- FeAl6Si2 (P-62m): DFT-r2SCAN unit-cell parameter a 6.644 Å, c-axis length 3.564 Å
- TiFe4Au (F-43m), Mn substituting for Ti, 1 in 4: DFT-r2SCAN (remark: doubtful) unit-cell parameter a 6.858 Å, average distance from the dopant site to its 16 nearest neighbors 2.869 Å, volume change per atom 0.186 %
- rock salt AgCl (Fm-3m, No. 225), tellurium substituting for chlorine, with 6.25% tellurium: DFT-PBEsol (remark: doubtful: the cells may differ in a second way, such as a distortion that only some of them made, so their differences needn't come from the stated change) unit-cell parameter a 5.486 Å, average distance from the dopant site to its 6 nearest neighbors 2.735 Å, volume change per atom 1.922 %
- ordered Cd0.2Zn0.8S0.4Te0.6 (Cm, No. 8): DFT-r2SCAN unit-cell parameter a 7.271 Å, unit cell dimension b 4.198 Å, c-axis length 17.25 Å
- Mg2RuH4 (Cmcm), Rh substituting for Ru, 1 in 8: DFT-r2SCAN unit-cell parameter a 6.944 Å, unit cell dimension b 8.389 Å, c-axis length 4.793 Å, average distance from the dopant site to its 4 nearest neighbors 1.656 Å, volume change per atom -0.015 %
- Ti2Ru5Al3 (P-1), Fe substituting for Al (site 1 of 2), 1 in 9: DFT-r2SCAN unit-cell parameter a 3.037 Å, unit cell dimension b 6.711 Å, c-axis length 6.722 Å, average distance from the dopant site to its 8 nearest neighbors 2.582 Å, volume change per atom -0.190 %
- AgAlScZn (F-43m, No. 216), tin substituting for aluminum, 1-in-8 replacement: DFT-r2SCAN unit-cell parameter a 6.498 Å, average distance from the dopant site to its 8 nearest neighbors 2.912 Å, volume change per atom 1.424 %
- Ag2Pd5Zr (I4/mmm, No. 139): DFT-r2SCAN unit-cell parameter a 4.067 Å, c-axis length 15.53 Å